[HSE06 on r2SCAN geometries] a-InGaZnO₄ at a low density of 5.24 g/cm³, In atom (neighbours O at 2.10, 2.21, 2.27, 2.27, 2.27 and 2.43 Å; H at 2.31 Å; nearest metal Zn at 3.01 Å; 2.31 Å from the defect) at an O vacancy holding one H (charge 0; as H on metal; the missing O was bonded to 2 In and 1 Zn; nearest metals In at 1.8 Å, In at 1.9 Å, Zn at 2.2 Å, Zn at 2.5 Å and In at 3.5 Å) (remark: not checked against measurements; a learned potential made the glass; this method's Ga and In couplings were 30 to 70% too small in two measured radicals; the isotropic part lacks core polarization; this form is never the stable one in HSE06): ¹¹⁵In isotropic hyperfine coupling constant = 164 MHz, ¹¹⁵In hyperfine interaction along the principal axis of weakest coupling = 161 MHz, ¹¹⁵In hyperfine interaction along the principal axis of second-strongest coupling = 161 MHz, principal value of A(¹¹⁵In) with the largest magnitude = 171 MHz